Computed values

LiGaTi2O6 in R3 was studied in r²SCAN, where its high-frequency dielectric constant ε∞ equals 5.14, its lowest zone-center optical phonon frequency equals 196 cm⁻¹, its ω_max(Γ) with LO–TO splitting equals 830 cm⁻¹, its lowest polar transverse optical phonon frequency ωTO equals 196 cm⁻¹ and its zero-frequency birefringence equals 0.9.
Within r2SCAN's bands fitted to HSE06's (with spin-orbit coupling), LiHg2InTe4 in I-4 (temperature: 600, bands: hse06, carriers: holes, doping: 19) is found to have a band gap used in the calculation (HSE06 with spin-orbit coupling) of 0.88 eV.